At the r2SCAN+rVV10 level, the etch reaction GaF3(s) + C2H6(g) → GaF2(C2H5)(g) + HF(g) of bulk crystalline GaF₃ in R-3c shows an overall reaction energy per atom removed of 3.52 eV.
At the r2SCAN+rVV10 level, the etch reaction HfF4(s) + Hhfac(g) → HfF3(hfac)(g) + HF(g) of bulk HfF4 in C2/c shows an overall reaction energy per atom removed of 2.59 eV.
According to ωB97M-V//r2SCAN+rVV10, the etch reaction NiCl2(s) + H(Me2amd)(g) → NiCl(Me2amd)(g) + HCl(g) (Me2amd = N,N'-dimethylacetamidinate) of bulk crystalline NiCl₂ in R-3m (remark: only r2SCAN+rVV10 has a lab check's verdict) has an overall reaction energy per atom removed of 2.74 eV.
According to RPBE//r2SCAN+rVV10, the etch reaction Mo(s) + CO(g) → Mo(CO)(g) of Mo (bulk) in Im-3m (remark: only r2SCAN+rVV10 has a lab check's verdict) has an overall reaction energy per atom removed of 4.75 eV.
According to rev-vdW-DF2//r2SCAN+rVV10, the reaction La* + 3 F* + 3 Sn(acac)2(g) → La vacancy + La(acac)3(g) + 3 SnF(acac)(g) at a top La atom (originally bonded to 9 F) on LaF3(0001) (1.33 nm² cell) (remark: r2SCAN+rVV10 missed its lab check on which materials etch) has an overall reaction energy per atom removed of 4.09 eV.
At the HSE06-D3(BJ)//r2SCAN+rVV10 level, the reaction Zr* + 4 F* + 4 Zn(C2H5)2(g) → Zr vacancy + Zr(C2H5)4(g) + 4 ZnF(C2H5)(g) at a top Zr atom (originally bonded to 6 F) on β-ZrF₄(100) slab (cell area 1.54 nm²) (remark: r2SCAN+rVV10 missed its lab check on which materials etch) shows an overall reaction energy per atom removed of 8.07 eV.
According to ωB97M-V//r2SCAN+rVV10, the etch reaction MgCl2(s) + HNMe2(g) → MgCl(NMe2)(g) + HCl(g) of bulk MgCl2 in R-3m (remark: only r2SCAN+rVV10 has a lab check's verdict) has an overall reaction energy per atom removed of 4.32 eV.
According to r2SCAN+rVV10, the etch reaction 1/2 Al2O3(s) + 3 CH3OH(g) → Al(OCH3)3(g) + 1.5 H2O(g) of bulk crystalline Al₂O₃ in R-3c has an overall reaction energy per atom removed of 2.46 eV.
At the RPBE//r2SCAN+rVV10 level, the etch reaction MnCl2(s) + 2 pyridine(g) → MnCl2(py)2(g) (py = pyridine) of bulk crystalline MnCl₂ in R-3m (remark: only r2SCAN+rVV10 has a lab check's verdict) shows an overall reaction energy per atom removed of -0.61 eV.
According to rev-vdW-DF2//r2SCAN+rVV10, the reaction Ga* + 3 HCl(g) + NH3(g) → Ga vacancy holding 3 H + GaCl3(NH3)(g) at a top Ga atom (originally bonded to 3 O) on clean β-Ga₂O₃(010) (cell area 1.37 nm²) (remark: not checked against measurements; the surface is metastable, as it has a lower form) has an overall reaction energy per atom removed of -5.00 eV.
At the RPBE//r2SCAN+rVV10 level, the reaction Cu* + CH3OH(g) → Cu vacancy holding 1 H + Cu(OCH3)(g) at a top Cu atom (originally bonded to 1 O) on bare Cu2O(111) (1.24 nm² cell) (remark: r2SCAN+rVV10 missed its lab check on which materials etch; its electronic state is in doubt) shows an overall reaction energy per atom removed of 1.98 eV.
According to ωB97M-V//r2SCAN+rVV10, the reaction Zn* + 2 F* + 2 Hacac(g) → Zn(acac)2(g) + 2 HF(g) at the added Zn atom (originally bonded to 5 F) on ZnF₂(110) with one added ZnF₂ unit (cell area 1.65 nm²) (remark: r2SCAN+rVV10 missed its lab check on which materials etch) has an overall reaction energy per atom removed of 1.24 eV.